{"formula": "PdNiSn", "sg": "P4/nmm, No. 129", "xc": "BEEF-vdW", "formation energy [eV per atom]": -0.31}
{"formula": "Sc6Sn2O", "sg": "Fm-3m, No. 225", "xc": "mBEEF", "formation energy [eV per atom]": -1.06}
{"formula": "Pt3Ag2Cu", "sg": "P-3m1, No. 164", "xc": "r²SCAN+SOC", "formation energy [eV per atom]": -0.09}
{"formula": "Ca2GaIO6", "sg": "R3", "xc": "DFT (r2SCAN)", "formation energy [eV per atom]": -1.94}
{"formula": "LiAgGa2S4", "sg": "I-42m, No. 121", "xc": "PET-MAD-S 1.6 (machine-learned potential)", "formation energy [eV per atom]": -0.92}
{"formula": "HfMo2Si2C5", "sg": "P3m1, No. 156", "xc": "vdW-DF3-opt2", "formation energy [eV per atom]": 0.12}
{"formula": "KLiS", "sg": "P-6m2", "xc": "DFT (r2SCAN)", "formation energy [eV per atom]": -1.37}
{"formula": "TaW2Ru", "sg": "F-43m", "xc": "vdW-DF", "formation energy [eV per atom]": -0.05}